HSE06 on r2SCAN geometries run on amorphous InGaZnO4 of low density (5.53 g/cm³), In atom (neighbours O at 2.12, 2.14, 2.15 and 2.37 Å; nearest metal Zn at 3.15 Å; 3.22 Å from the defect) with the most spin in its sphere at an O vacancy holding one H (charge 0; as H on metal; the missing O was bonded to 1 In, 1 Ga and 1 Zn; nearest metals Zn at 1.8 Å, In at 2.4 Å, Ga at 2.8 Å, In at 3.2 Å and Zn at 3.4 Å) (remark: not checked against measurements; a learned potential made the glass; it may ionize in a larger cell; this method's Ga and In couplings were 30 to 70% too small in two measured radicals; the isotropic part lacks core polarization; this form is never the stable one in HSE06) finished: isotropic hyperfine constant A_iso of ¹¹⁵In = 6107 MHz, principal ¹¹⁵In hyperfine coupling constant of least magnitude = 6020 MHz, ¹¹⁵In hyperfine interaction along the principal axis of second-strongest coupling = 6022 MHz, ¹¹⁵In HFCC (largest-magnitude principal component) = 6277 MHz